Pt4Ge2Bi3 in C2/m
functional: r²SCAN
imaginary part of the interband dielectric function at 3 eV: 18
imaginary part of the interband dielectric function at 5 eV: 8.0